Compound  Symmetry  System  Method  Electron work function [eV]
(110)-oriented OsRu2W surface  Cmcm  -  r²SCAN  4.9
CsZrTe2  R-3m  (0001) surface  r2SCAN+rVV10  1.9